First-principles data

1. monoclinic Ba1 Ge1 Li2 S3 Te1 (#8): r²SCAN + SOC spin-orbit-induced spin splitting in the valence band 12 meV, linear spin-splitting coefficient for holes 0.21 eV Å, conduction-band spin splitting Δ<sub>c</sub> 0.00 meV, spin-splitting parameter α of the conduction band 0.14 eV Å
2. monoclinic Ag2 Ge1 S2 Se2 Sr1 (#5): DFT (r2SCAN) C<sub>44</sub> 20.3 GPa, C<sub>55</sub> 16.5 GPa, C<sub>66</sub> 13.7 GPa, C<sub>15</sub> -14.1 GPa, C<sub>25</sub> -2.8 GPa, C<sub>35</sub> -11.3 GPa
3. cubic spinel CoFe<sub>2</sub>O<sub>4</sub>: r²SCAN+U average Bader volume of Co 11.2 Å^3, average Bader volume of Fe 7.5 Å^3, average Bader volume of O 12.3 Å^3
4. orthorhombic Os3 Sc2 Si3 Zr1 (#38): DFT (r2SCAN) average Bader volume of Sc 9.7 Å^3, average Bader volume of Zr 12.5 Å^3, average Bader volume of Os 21.2 Å^3, average Bader volume of Si 14.8 Å^3
5. Y2RhSn2 (C2/m): DFT (r2SCAN) C<sub>46</sub> 2.5 GPa
6. orthorhombic Rh3 Ru3 V2 (#47): DFT (r2SCAN) magnetic polarization J 0.030 T, spin polarization at the Fermi level -2 %
7. orthorhombic Al4 Ga3 Zn1 (#53): DFT (r2SCAN) EFG V<sub>zz</sub> (Zn) 1.37 ×10²¹ V/m², (V<sub>xx</sub> − V<sub>yy</sub>)/V<sub>zz</sub> at the Zn site 0.01, Zn quadrupolar coupling constant C<sub>Q</sub> (absolute value) 4.03 MHz, highest pure quadrupole resonance frequency of zinc 1.21 MHz
8. La2Co2Ga2C (C2/m): DFT (r2SCAN) plasma energy 2.02 eV, root-mean-square Fermi velocity 2.48 ×10⁵ m/s, λ × ρ<sub>0</sub> 33.1 ×10⁻¹⁶ Ω m², lowest plasma frequency ω<sub>p</sub> 1.66 eV, largest intraband plasma frequency 2.31 eV, ρ × λ (best axis) 26.7 ×10⁻¹⁶ Ω m²
9. tetragonal Cu2 Si2 Th1 (#139): DFT (r2SCAN) average Bader volume of Th 21.3 Å^3, average Bader volume of Cu 13.7 Å^3, average Bader volume of Si 17.0 Å^3
10. orthorhombic Au2 Ca1 In2 (#62): DFT (r2SCAN) mean Bader charge on calcium atoms 1.48 e, mean Bader charge on gold atoms -1.12 e, mean Bader charge on indium atoms 0.39 e
11. hexagonal B2 Rh9 Sn3 Y3 (#189): DFT (r2SCAN) unscreened Drude ħω_p 3.08 eV, minimum unscreened ħω_p over polarizations 2.27 eV, lowest plasmon energy 12.20 eV, solar energy absorption of an opaque layer 46 %, luminous transmittance of a 10 nm thick film 24 %, hyperbolic window width 0.00 eV
12. AuCu3-type LaBi<sub>3</sub>: r²SCAN+rVV10 L* 86, CIELAB a* (+ red, − green) 3, b* (CIELAB color) 3, C*<sub>ab</sub> 4
13. 4H-BaSrMn<sub>2</sub>O<sub>6</sub>: hybrid DFT (HSE06) calculated minimum direct energy gap 3.44 eV
14. Li2HgCl4 (P-42m): r²SCAN+rVV10 m<sub>e</sub>* 0.45 m_e
15. Na3HfV2Se6 (C2/m): DFT (r2SCAN) average on-site plus induced spin moment μ<sub>s</sub> per V 2.5 Bohr magnetons
16. hexagonal Ga3 Mg3 Pt1 Si2 (#189): DFT (r2SCAN) (remark: metallic, and in good metals electrons carry most of the heat) B/G 2.02, longitudinal sound velocity v<sub>L</sub> 5.10 km s⁻¹, transverse sound velocity 2.78 km s⁻¹, average sound velocity 3.10 km s⁻¹, θ<sub>Debye</sub> 359 K, minimum lattice contribution to the thermal conductivity 0.89 W m⁻¹ K⁻¹